| crystal | symmetry | system | method | remark | substitutional energy [eV] |
|---|---|---|---|---|---|
| Ca2Cu4PtGe3 | C222 | As_{Ge} (4-fold site), 1-in-9 replacement | PET-OMat-S (machine-learned potential) | - | -0.2 |
| Mo4S2SeTe5 | P3m1 | P substituting for S (site 2 of 2), 1 in 6 | PET-MAD-S 1.6 (machine-learned potential) | doubtful: it includes the strain energy of another functional's geometry | 1.0 |
| ordered Ga1.5Al0.5Se0.5Te2.5 | Cm | Sb_{Se}, 1-in-5 replacement | r²SCAN | - | 1.5 |
| Ni6In2C | P4/mmm | N_{C}, 1-in-4 replacement | r²SCAN | - | -0.1 |
| Ti2Sn3SSe9 | P1 | Br substituting for Se (site 6 of 9), 1 in 18 | PET-OMAD-S (machine-learned potential) | doubtful: it includes the strain energy of another functional's geometry | -1.0 |
| ordered Hf0.5Zr0.5Zn2 | F-43m | Ga_{Zn}, 1-in-16 replacement | r²SCAN | - | -0.6 |
| FrY2F7 | Cmmm | S substituting for F (site 2 of 3), 1 in 21 | PBEsol | - | 5.8 |
| La2Pt3HfGe4 | C222 | As_{Ge} (site 1 of 3), 1-in-12 replacement | optB88-vdW | doubtful: it includes the strain energy of another functional's geometry | 0.1 |
| AgHg2AlTe4 | I-42m | Pt substituting for Ag, 1 in 4 | LAK | doubtful: it includes the strain energy of another functional's geometry | 0.8 |
| ordered InP0.75Sb0.25 | Pmm2 | Si_{In} (next to 2 P and 2 Sb), 1-in-16 replacement | r²SCAN+rVV10 | - | 1.4 |
| 1T-SiTe2 | - | Re_{Si}, 1-in-9 replacement | HSE06 | doubtful: it includes the strain energy of another functional's geometry | 0.0 |
| cubic HfV2O7 | Pa-3 | Zr_{V}, 1-in-8 replacement | r²SCAN | - | 1.0 |
| Nb2WMo4 | R3m | Cr_{Mo} (next to 4 Mo and 4 Nb), 1-in-16 replacement | HSE06 | doubtful: it includes the strain energy of another functional's geometry | 1.5 |
| K2CuVS4 | Fddd | P_{S}, 1-in-16 replacement | r²SCAN | - | 2.3 |
| Zr2TaRh | P4/mmm | W_{Ta}, 1-in-8 replacement | r²SCAN+SOC | - | 0.1 |
| ordered Ba0.25Ca0.75Pd2 | P3m1 | Y_{Ca} (next to 4 Ca and 12 Pd), 1-in-9 replacement | r²SCAN+SOC | - | -0.4 |